DFT results

## ErCo₂Si₂ [I4/mmm, No. 139], one cobalt and one silicon atom with their lattice sites swapped, charge: 0
r2SCAN results
antisite pair formation energy (nearby sites): 2.82 eV

## TaMo₂B₂ [P4/mbm, No. 127], one molybdenum and one tantalum atom with their lattice sites swapped, charge: 0
r2SCAN results
antisite pair formation energy (nearby sites): -0.13 eV

## TbAgAs2 [Pnma], Ag and As on each other's sites, charge: 0
r2SCAN results
antisite pair formation energy (nearby sites): 2.30 eV

## Sc₂RuAl₃ [P6₃/mmc, No. 194], one aluminum and one ruthenium atom with their lattice sites swapped, charge: 0
r2SCAN results
antisite pair formation energy (nearby sites): 0.59 eV